Simulation summary

Task: estimate the HSE06 result for a neutral H interstitial in Ca2RhN2 [I4/mmm] (25-atom cell).
Answer: density of states within about 0.4 eV of the Fermi energy 0.444 states/eV per atom

Task: estimate the PBEsol result for substitutional cadmium on the gold site in AuIr2Sc4 [R-3m] (1-in-4 replacement).
Answer: density of states within about 0.4 eV of the Fermi energy 0.610 states/eV per atom

Task: estimate the r2SCAN+rVV10 result for substitutional zinc on the silicon site in Mn5Si3-type Ti5Si3 (1-in-18 replacement).
Answer: density of states within about 0.4 eV of the Fermi energy 0.636 states/eV per atom

Task: estimate the LDA result for TiHfF6 [Fm-3m].
Answer: density of states within about 0.4 eV of the Fermi energy 0.457 states/eV per atom, spin polarization near the Fermi level 82.23 % and highest spin magnetic moment among all atomic sites 1.520 μB